First-principles data

1. MoTeSe (Pnma), neutral missing molybdenum atom: r²SCAN+rVV10 vacancy-induced Δμ_tot 0.00 μB
2. Al₂SiTe (C2/m), neutral missing tellurium atom: r²SCAN vacancy-induced Δμ_tot 0.00 μB
3. Zn₃Pd₂Ba₃ (Cmcm), neutral missing zinc atom: PBEsol vacancy-induced Δμ_tot 0.00 μB
4. CaTi(BO3)2 (R-3), neutral Ti vacancy: r²SCAN vacancy-induced Δμ_tot 0.00 μB
5. Fe₂GdGe₂ (I4/mmm), neutral missing iron atom: r²SCAN vacancy-induced Δμ_tot -2.04 μB
6. Ti₄ON₃ (Pm3̄m), neutral missing nitrogen atom: r²SCAN vacancy-induced Δμ_tot 0.00 μB
7. Mg3Au6In (P21/m), neutral Mg vacancy: r²SCAN vacancy-induced Δμ_tot 0.00 μB
8. LaN₂ (C2/c), neutral missing nitrogen atom: r²SCAN vacancy-induced Δμ_tot 0.00 μB
9. CuHf₂N (Cmcm), neutral missing nitrogen atom: PBEsol vacancy-induced Δμ_tot 0.00 μB
10. InLu₄N₃ (P6₃/mmc), neutral missing nitrogen atom: r²SCAN vacancy-induced Δμ_tot 0.00 μB
11. Al₃La₄O₁₀ (I4/mmm), neutral missing oxygen atom: r²SCAN vacancy-induced Δμ_tot 0.00 μB
12. CuPdBa₂ (Pmmn), neutral missing copper atom: r²SCAN vacancy-induced Δμ_tot 0.00 μB
13. anti-CdI2-type dititanium oxide (P3̄m1), neutral missing oxygen atom: r²SCAN vacancy-induced Δμ_tot 0.00 μB
14. ZnCu₂GeTe₂S₂ (C2), neutral missing sulfur atom: r²SCAN+rVV10 vacancy-induced Δμ_tot 0.00 μB
15. Tl₂Au₃K₃ (Cmcm), neutral missing potassium atom: r²SCAN vacancy-induced Δμ_tot 0.00 μB
16. lithium iron nitride (Li₃FeN₂) (Ibam), neutral missing nitrogen atom: r²SCAN vacancy-induced Δμ_tot 1 μB
17. Zr₉O₂N₄ (P3̄c1), neutral missing nitrogen atom: r²SCAN vacancy-induced Δμ_tot 0.00 μB
18. BiTl₃Te (P2₁/m), neutral missing tellurium atom: r²SCAN+rVV10 vacancy-induced Δμ_tot 0.00 μB
19. wurtzite-derived cadmium germanium nitride, neutral missing nitrogen atom: r²SCAN (remark: unsure) vacancy-induced Δμ_tot 0.00 μB
20. Ho₃Ge₄Si (P6̄2c), neutral missing silicon atom: r²SCAN (remark: 4f moments left out) vacancy-induced Δμ_tot 0.00 μB
21. ZrHo₃N₄ (Cmmm), neutral missing nitrogen atom: r²SCAN (remark: 4f moments left out) vacancy-induced Δμ_tot 0.00 μB
22. Au₃LaGe₂ (C2/m), neutral missing lanthanum atom: r²SCAN vacancy-induced Δμ_tot 0.00 μB
23. MoSc₂Ba₃O₉ (P3̄m1), neutral missing oxygen atom: r²SCAN (remark: unsure) vacancy-induced Δμ_tot 0.00 μB
24. spinel cobalt(II,III) oxide, neutral missing oxygen atom: r²SCAN vacancy-induced Δμ_tot 0.00 μB
25. lead nickel vanadate (PbNi₂V₂O₈) (I4₁cd), neutral missing oxygen atom: r²SCAN+U vacancy-induced Δμ_tot 0.00 μB
26. AgTlTe (Pnma), neutral missing tellurium atom: r²SCAN+rVV10 vacancy-induced Δμ_tot 0.00 μB
27. MgGa2SiN4 (I-42m), neutral N vacancy: r²SCAN vacancy-induced Δμ_tot 1 μB
28. GaCuTeSe (I2₁2₁2₁), neutral missing tellurium atom: r²SCAN+rVV10 vacancy-induced Δμ_tot 0.00 μB
29. AgCa (Cmcm), neutral missing calcium atom: r²SCAN vacancy-induced Δμ_tot 0.00 μB
30. ordered CuGaSe₁.₅S₀.₅ (C2), neutral missing copper atom: r²SCAN vacancy-induced Δμ_tot 0.00 μB
31. lautite (CuAsS) (Pnma), neutral missing copper atom: r²SCAN vacancy-induced Δμ_tot 0.00 μB
32. AgCd2GaSe4 (I-42m), neutral Se vacancy: r²SCAN+rVV10 vacancy-induced Δμ_tot 0.00 μB